DFT (r2SCAN) run on ordered CaGa3.5Al0.5 (No. 115) finished: density of states at the Fermi level = 0.20 per eV per atom
DFT (r2SCAN) run on BeB2C2 (No. 59) finished: band gap pressure coefficient = -16.8 meV/GPa, calculated band gap volume deformation potential = 2.91 eV, calculated derivative of the smallest direct gap with respect to ln V = 2.92 eV, bulk modulus = 173 GPa
DFT (r2SCAN) run on LaNiAgSi2 (No. 129) finished: PDOS(EF) of lanthanum 5d orbitals per eV per atom of La = 0.42, PDOS(EF) of lanthanum 4f orbitals per eV per atom of La = 0.067, PDOS(EF) of nickel 3d orbitals per eV per atom of Ni = 0.29, PDOS(EF) of silver 4d orbitals per eV per atom of Ag = 0.072, PDOS(EF) of silicon 3p orbitals per eV per atom of Si = 0.28
DFT (r2SCAN) run on La2In2Si (No. 63) finished: nearest-neighbour bond length d(In–Si) = 2.66 Å, closest In–In contact distance = 2.76 Å, nearest-neighbour bond length d(La–Si) = 3.18 Å, nearest-neighbour bond length d(La–In) = 3.33 Å
DFT (r2SCAN) run on CaV2O6·4H2O (No. 2) finished: B0 = 45 GPa
DFT (r2SCAN) run on Y(OH)Se (No. 11) finished: hole effective mass along the b axis = 0.38 m₀, effective mass of holes in the a direction = 1.0 m₀, hole effective mass perpendicular to the ab plane = 26 m₀
DFT (r2SCAN) run on Sr2Pd2Al3 (No. 12) finished: ε1 at 633 nm = -5.0, imaginary part of the relative permittivity at 633 nm = 10
DFT (r2SCAN) run on Sr2Pd2In (No. 15) finished: number of electrons in occupied 4d states per Pd atom = 9.5, occupied Pd 4d band centre relative to EF = -2.88 eV, number of electrons in occupied 5s states per In atom = 1.5, occupied In 5s band centre relative to EF = -5.53 eV, number of electrons in occupied 5p states per In atom = 2.6, occupied In 5p band centre relative to EF = -2.00 eV
DFT (r2SCAN) run on Rb2Pb2Ti2O7 (No. 164) finished: VB1–VB2 splitting = 0.19 eV
r²SCAN+U run on ScWMoO6 (No. 163) finished: mh (∥ ab) = 6.3 m₀, c-axis hole effective mass = 16 m₀
DFT (r2SCAN) run on ScCrN2 (No. 166) finished: average chromium spin moment with its induced spin polarisation included = 2.72 μ_B
DFT (r2SCAN) run on Mg6Au5As (No. 71) finished: plasma frequency = 5.86 eV, RMS Fermi velocity = 8.60 ×10⁵ m/s, resistivity–mean free path product (ρλ) = 13.4 ×10⁻¹⁶ Ω m², ωp,min = 5.40 eV, maximum Drude plasma frequency = 6.49 eV, ρ × λ (best axis) = 10.7 ×10⁻¹⁶ Ω m²
DFT (r2SCAN) run on La3Ni2As2N3 (I4/mmm) finished: number of electrons in occupied 5d states per La atom = 1.6, occupied La 5d band centre relative to EF = -2.90 eV, number of electrons in occupied 4f states per La atom = 0.2, occupied La 4f band centre relative to EF = -2.30 eV, number of electrons in occupied 3d states per Ni atom = 8.9, occupied Ni 3d band centre relative to EF = -2.24 eV
r²SCAN+rVV10 run on Ba11Bi10 (No. 139) finished: density = 6.92 g/cm3
r²SCAN+U run on RbPb2UBr8 (P2/m) finished: mean atoms-in-molecules (AIM) basin volume for Rb = 28.4 Å^3, mean atoms-in-molecules (AIM) basin volume for Pb = 26.8 Å^3, mean atoms-in-molecules (AIM) basin volume for U = 23.2 Å^3, mean atoms-in-molecules (AIM) basin volume for Br = 43.4 Å^3
DFT (r2SCAN) run on RhPt3B2 (No. 12) finished: ε1 at 633 nm = -0.76, imaginary part of the relative permittivity at 633 nm = 17
r²SCAN+rVV10 run on CsRb2AlBi2 (Ibam) finished: Bi-site Vzz = -41.5 ×10²¹ V/m², asymmetry parameter of the electric field gradient at Bi = 0.33, Bi quadrupolar coupling constant CQ (absolute value) = 423 MHz, highest ν_NQR(Bi) = 69.9 MHz
r²SCAN+rVV10 run on C10H15Br2Cl3O (No. 4) finished: B0 = 12 GPa
DFT (r2SCAN) run on Ta3Mo13 (No. 38) (remark: metallic, and in good metals electrons carry most of the heat) finished: Pugh's ratio B/G = 2.22, longitudinal wave speed cL = 6.00 km/s, shear wave velocity = 3.18 km/s, Debye velocity = 3.55 km/s, TD = 420 K, minimal lattice thermal conductivity (k_min) = 1.1 W/(m·K)
DFT (r2SCAN) run on MgCoZn2 (I4/mmm) finished: Mg-site Vzz = 1.46 ×10²¹ V/m², asymmetry parameter of the electric field gradient at Mg = 0.00, Mg quadrupolar coupling constant CQ (absolute value) = 7.03 MHz, highest ν_NQR(Mg) = 2.11 MHz, Co-site Vzz = -4.65 ×10²¹ V/m², asymmetry parameter of the electric field gradient at Co = 0.00
DFT (r2SCAN) run on Y2PtSi2 (P4/mbm) finished: ε1 at 633 nm = 16, imaginary part of the relative permittivity at 633 nm = 25
r²SCAN shifted to the HSE06 gap + SOC run on orthorhombic trithallium lead pentabromide finished: refractive index in the long-wavelength limit = 2.37, high-frequency dielectric constant = 5.63, RI at 589 nm = 2.55, birefringence in the long-wavelength limit = 0.023, 589 nm birefringence = 0.035, Abbe value = 9.4
r²SCAN+U run on LiMgCrF6 (P-31c) finished: formation energy from the elements = -3.4 eV/atom
DFT (r2SCAN) run on WFe2Pt9 (No. 123) finished: B0 = 256 GPa